According to DFT-r2SCAN, hydrogen interstitial in low-density a-InGaZnO4 with a density of 5.24 g cm⁻³ (charge -1, with H bonded to Zn at 1.61 Å, Zn at 1.72 Å, and 2.63 Å from the nearest O) (remark: a learned potential made the glass; this method's wavenumbers just missed their lab check) has an ω_max of H (harmonic) of 1689 cm⁻¹ and a Bader charge of the hydrogen atom of -0.43 e.